DFT results

Crystal & Space group & Case & Theory & Result \\
\hline
Cu$_{2}$HfBr$_{6}$(10$\bar{1}$4) surface & R$\bar{3}$ & - & r2SCAN+D4 & surface formation energy 0.1 J m⁻² \\
NaBaAl$_{4}$O$_{6}$N & F$\bar{4}$3m & - & DFT (r2SCAN) & calculated minimum direct band gap 5.24 eV \\
AgAlO$_{2}$ & Pna2$_{1}$ & - & r2SCAN+rVV10 & magnetic moment per atom 0.0 μB/atom \\
RbKPt$_{4}$ & F$\bar{4}$3m & - & r2SCAN+rVV10 & magnetic moment per atom 0.0 μB/atom \\
Sc$_{4}$O$_{4}$SeS & Pmmn & - & r2SCAN+rVV10 & volume per atom 14 Å^3/atom \\
CaAu & Pm-3m & (110) surface & DFT (PBE) & vacuum work function 2.9 eV \\
NV⁻ in diamond at (+1.5, −0.5, 0)% strain, 1.45% ¹³C & - & - & r2SCAN hyperfine tensors & mean number of nuclear memory spins per centre 0.584 \\
TiN on 1.9 nm HfO2 and 0.7 nm SiO2, oxygen plane with 3 N, contact plane with 1 Al and 3 Ga & - & - & r2SCAN & threshold voltage (Vt) 0.322 V; channel charge per unit area 5.55 10¹²/cm²; effective work function of the gate electrode (Φ$_{m}$,eff) 4.53 eV \\
ZrGeAs & P4/nmm & - & r2SCAN+rVV10 & volume per atom 19 Å^3/atom \\
Ir3In2Ga2 & P4/mmm & (001) surface & DFT (r2SCAN) & surface formation energy 1.1 J m⁻² \\
fluorite-type SrCl2 & Fm-3m & - & r2SCAN+rVV10 & magnetic moment per atom 0.0 μB/atom \\
Ra$_{2}$BaZrO$_{5}$ & P4/nmm & - & DFT (r2SCAN) & formation energy -3.1 eV per atom \\
Ba$_{2}$PdAu & P2$_{1}$/m & - & DFT (r2SCAN) & formation energy -0.7 eV per atom \\
NaBaAs & P4/nmm & - & r2SCAN+rVV10 & formation energy -1.1 eV per atom \\
La$_{3}$Rh$_{2}$Cu$_{2}$Zn$_{4}$(011) surface & Immm & - & DFT (r2SCAN) & ΔE$_{ads}$ of undissociated CH$_{4}$ at the r²SCAN level -0.18 eV \\
SrBr$_{2}$ & Pnma & - & PBEsol ΔSCF & Stokes shift of Ce(III) luminescence 0.51 eV \\